{"compound": "SiO2 (amorphous, Si-CH3 coverage 4.1 nm⁻²)", "system": "etch step (*O)3Si(CH3) + HF(g) + HF(g) → (*O)3SiF + CH4(g) + HF(g) (HF replacing CH3, with a second HF as the proton's relay), at the Si that starts bonded to O at 1.62, O at 1.64, O at 1.67 and C at 1.85 Å, whose 1.85 Å bond breaks, 1.45 nm² cell", "method": "transition-state theory on RPBE//r²SCAN+rVV10", "remark": "r2SCAN+rVV10 missed its lab check on barriers; may include the release of crowding strain; one patch of a glass that a learned potential made; one site of one small amorphous model", "base-10 logarithm of the first-order rate constant in s⁻¹ for reaction of the adsorbed reactant at 25 °C": -28.5, "base-10 logarithm of the first-order rate constant in s⁻¹ for reaction of the adsorbed reactant at 250 °C": -11.5, "base-10 logarithm of the first-order rate constant in s⁻¹ for reaction of the adsorbed reactant at 600 °C": -2.5}
{"compound": "clean Si(001)-2×1 with its top two layers of Ge", "system": "reaction PH3(g) → PH2* + H* (dissociative adsorption) at the two atoms of one dimer (bare Ge and bare Ge), 2.36 nm² cell", "method": "transition-state theory on RPBE//r²SCAN+rVV10", "remark": "r2SCAN+rVV10 missed its lab check on barriers", "log₁₀ of the first-order rate constant for reaction from the adsorbed state, in s⁻¹, at 800 °C": 8.3}